Simulation summary

[GAM] BiSbS2Te in Cm (remark: doubtful: it includes the strain energy of another functional's geometry): alloy formation enthalpy from the R3m parent compounds Bi2S2Te and Sb2S2Te = -1.455 meV atom⁻¹
[DFT (PBEsol)] lutetium thallium telluride LuTlTe2 in #166: incompressibility = 37 GPa
[DSH] cesium sodium cadmium sulfide CsNaCdS2 in #119: calculated band gap E_g = 3.48 eV
[BEEF-vdW] Ca3Ag in P-6m2 (remark: without LO-TO splitting): top zone-centre optical mode = 153 cm⁻¹
[HSE03] CaCu2AgZn2 intermetallic in #164: elastic stiffness c33 = 70.60 GPa, elastic stiffness c44 = 26.05 GPa, Hill-averaged Poisson ratio = 0.271, polycrystalline longitudinal sound velocity = 4.037 km/s, v_t (polycrystal) = 2.262 km/s, Debye temperature from elastic wave velocities = 286.2 K
[r2SCAN+SOC] Ga5P2AsBi2 in #5: ΔH_f = -0.24 eV atom⁻¹
[WC] Ba4P2ClBr in #10 (remark: doubtful): average electron effective mass = 0.48 m₀
[N12] W2Mo3 in I4/mmm: DOS within ~0.2 eV of E_F = 0.548 states/eV per atom
[DFT-LDA] calcium indium aluminum sulfide CaInAlS4 in #63: average electron effective mass = 0.26 m₀
[DFT-LDA] rock-salt strontium oxide in #225: highest Γ-point phonon frequency of the simulation cell = 319.9 cm⁻¹
[TASK] AlPOS3 in #1 (remark: doubtful): reciprocal of the direction-averaged inverse hole effective mass = 1.660 m₀
[DFT (r2SCAN)] CdSiN2 in #122, at 2 GPa: lattice parameter a = 4.799 Å, lattice constant c = 8.127 Å, density = 5.981 g/cm^3, avg. NN distance r_NN = 1.876 Å, minimum first-shell coordination distance d_min of N = 1.742 Å, distance from N to its farthest first-shell neighbor = 1.742 Å